[PBEsol] cubic Ti-In-Ga compound Ti6InGa (space group Pm-3): crystal density = 5.92 g/cm^3, E_hull (compound itself excluded from the hull) = 13 meV per atom, total DOS at the Fermi energy = 1.19 per eV per atom
[r2SCAN] tetragonal tungsten technetium zinc silicide (W9Tc11Zn3Si37) (space group P4mm): crystal density = 8.35 g/cm^3, E_hull (compound itself excluded from the hull) = 44 meV per atom, cohesive energy = 5.68 eV/atom, total DOS at the Fermi energy = 0.22 per eV per atom
[r2SCAN+rVV10] orthorhombic Cs-Pt-In-Ga compound CsPt3In5Ga (space group Pmmn): crystal density = 9.08 g/cm^3, cohesive energy = 4.02 eV/atom, total DOS at the Fermi energy = 0.37 per eV per atom
[r2SCAN+rVV10] AgInSeS (space group I212121): crystal density = 5.37 g/cm^3, E_hull (compound itself excluded from the hull) = 5 meV per atom, cohesive energy = 3.42 eV/atom
[r2SCAN] hexagonal tantalum zinc nitride (Ta3Zn2N2) (space group P63/mmc): crystal density = 12.76 g/cm^3, cohesive energy = 5.83 eV/atom, total DOS at the Fermi energy = 0.479 per eV per atom
[r2SCAN] Tm2Ge2O7 (space group P41212): crystal density = 7.14 g/cm^3, E_hull (compound itself excluded from the hull) = 19 meV per atom
[r2SCAN+U] Rh2WO6 (space group P42/mnm): crystal density = 8.30 g/cm^3, E_hull (compound itself excluded from the hull) = -3 meV per atom
[r2SCAN] Nb4MoO13 (space group P1): crystal density = 5.14 g/cm^3, E_hull (compound itself excluded from the hull) = 36 meV per atom, cohesive energy = 6.47 eV/atom
[r2SCAN] CaMgO2 (space group Pnma): crystal density = 3.40 g/cm^3, E_hull (compound itself excluded from the hull) = 102 meV per atom, cohesive energy = 5.36 eV/atom
[r2SCAN] rhombohedral bismuth magnesium tantalum oxide (BiMg2TaO6) (space group R3): crystal density = 7.48 g/cm^3, E_hull (compound itself excluded from the hull) = 75 meV per atom, cohesive energy = 5.64 eV/atom
[r2SCAN+rVV10] Cs2LiAlAsP (space group Cmce): crystal density = 4.11 g/cm^3, E_hull (compound itself excluded from the hull) = 14 meV per atom, cohesive energy = 3.04 eV/atom
[r2SCAN] orthorhombic La-Rh compound La6Rh5 (space group Amm2): crystal density = 7.87 g/cm^3, E_hull (compound itself excluded from the hull) = 43 meV per atom, cohesive energy = 5.34 eV/atom, total DOS at the Fermi energy = 0.38 per eV per atom
[r2SCAN+rVV10] monoclinic GeSb2Te5 (space group C2/m): crystal density = 5.34 g/cm^3, E_hull (compound itself excluded from the hull) = 111 meV per atom, cohesive energy = 2.77 eV/atom, total DOS at the Fermi energy = 0.50 per eV per atom
[r2SCAN+rVV10] orthorhombic calcium tin nitride (CaSnN2) (space group Pna21): crystal density = 4.76 g/cm^3, E_hull (compound itself excluded from the hull) = 59 meV per atom, cohesive energy = 4.46 eV/atom
[r2SCAN+rVV10] orthorhombic magnesium zinc oxide (MgZnO2) (space group Pna21): crystal density = 4.31 g/cm^3, E_hull (compound itself excluded from the hull) = 64 meV per atom, cohesive energy = 4.57 eV/atom
[r2SCAN] RbHf7Nb2N10 (space group P-6m2): crystal density = 11.38 g/cm^3, E_hull (compound itself excluded from the hull) = 77 meV per atom, cohesive energy = 6.92 eV/atom, total DOS at the Fermi energy = 0.10 per eV per atom
[r2SCAN+rVV10] Pb18Ti5WO36 (space group Cm), no spin: crystal density = 8.36 g/cm^3, cohesive energy = 4.93 eV/atom
[r2SCAN+rVV10] hexagonal indium tungsten nitride (In2W2N3) (space group P-6m2): crystal density = 11.25 g/cm^3, E_hull (compound itself excluded from the hull) = 18 meV per atom, cohesive energy = 5.64 eV/atom, total DOS at the Fermi energy = 0.16 per eV per atom
[r2SCAN] hexagonal Li-Ba-Pt compound Li2BaPt3 (space group P6/mmm): crystal density = 11.33 g/cm^3, E_hull (compound itself excluded from the hull) = -37 meV per atom, cohesive energy = 4.48 eV/atom, total DOS at the Fermi energy = 0.23 per eV per atom
[r2SCAN] orthorhombic yttrium hafnium sulfide (Y2HfS5) (space group Pnma): crystal density = 5.29 g/cm^3, E_hull (compound itself excluded from the hull) = 12 meV per atom, cohesive energy = 5.84 eV/atom
[r2SCAN+U] monoclinic Ni(IO3)2 (space group P21): crystal density = 5.16 g/cm^3, E_hull (compound itself excluded from the hull) = -98 meV per atom; vs observed: Ni(IO3)2 (yellow): density = 5.02 g/cm³ (298 K)
[r2SCAN] Ti4Nb4C4N4H (space group Imm2), no spin: crystal density = 6.53 g/cm^3, cohesive energy = 6.68 eV/atom, total DOS at the Fermi energy = 0.371 per eV per atom
[r2SCAN] AcSn3 (space group P63/mmc): crystal density = 8.05 g/cm^3, E_hull (compound itself excluded from the hull) = 16 meV per atom, cohesive energy = 3.81 eV/atom, total DOS at the Fermi energy = 0.46 per eV per atom
[r2SCAN] monoclinic Sc6Hf4C8Bi (space group P21/m): crystal density = 7.35 g/cm^3, E_hull (compound itself excluded from the hull) = 14 meV per atom, cohesive energy = 6.78 eV/atom, total DOS at the Fermi energy = 0.27 per eV per atom
[r2SCAN] CsGdF4 (space group Cmcm): crystal density = 4.37 g/cm^3, E_hull (compound itself excluded from the hull) = 71 meV per atom, cohesive energy = 5.24 eV/atom
[r2SCAN+rVV10] orthorhombic cadmium tin arsenide (CdSnAs2) (space group Cmmm): crystal density = 5.34 g/cm^3, E_hull (compound itself excluded from the hull) = 82 meV per atom, cohesive energy = 2.83 eV/atom, total DOS at the Fermi energy = 0.01 per eV per atom; vs observed: CdSnAs2 (chalcopyrite, I-42d): density = 5.72 g/cm³
[r2SCAN] monoclinic Ag2Ga3AlO6(OH)2 (space group Pm): crystal density = 5.96 g/cm^3, E_hull (compound itself excluded from the hull) = 20 meV per atom, cohesive energy = 4.57 eV/atom
[r2SCAN] cubic Ta-Co compound TaCo (space group Pm-3m): crystal density = 13.75 g/cm^3, cohesive energy = 6.55 eV/atom, total DOS at the Fermi energy = 0.279 per eV per atom
[r2SCAN] trigonal Na-Pt compound NaPt8 (space group P-3m1): crystal density = 19.12 g/cm^3, E_hull (compound itself excluded from the hull) = 53 meV per atom, cohesive energy = 5.26 eV/atom, total DOS at the Fermi energy = 1.29 per eV per atom
[r2SCAN] orthorhombic Mn-Fe-Ga-Al compound Mn2FeGa2Al (space group Pmm2): crystal density = 6.75 g/cm^3, E_hull (compound itself excluded from the hull) = 9 meV per atom, cohesive energy = 3.63 eV/atom, total DOS at the Fermi energy = 0.28 per eV per atom
[r2SCAN] tetragonal LaVO4 (space group I41/amd): crystal density = 4.63 g/cm^3, E_hull (compound itself excluded from the hull) = -172 meV per atom, cohesive energy = 6.60 eV/atom
[r2SCAN] tetragonal lanthanum tungsten oxide (LaW2O7) (space group I4/mmm): crystal density = 8.16 g/cm^3, E_hull (compound itself excluded from the hull) = 96 meV per atom, cohesive energy = 6.64 eV/atom, total DOS at the Fermi energy = 0.10 per eV per atom